Simulation summary

Compound, Symmetry, Case, Theory, Substitution energy [eV]
Ge2Hf3, P4/mbm, "Be_Ge, 1 in 12", SevenNet-0 (machine-learned potential), 1.4